Calculated properties

crystal  space group  theory  remark  E_f [eV atom⁻¹]
C6H8FNSe2  P41  r2SCAN+D3(BJ)-ATM  -  -0.10
Nb4FeCu3  P4/mmm  DFT-LDA  doubtful: it includes the strain energy of another functional's geometry  0.07